Q: What does DFT-r2SCAN give for lanthanum palladium phosphide (LaPd2P2) (space group P4/nmm, No. 129)?
A: The volume is 18 Å³/atom.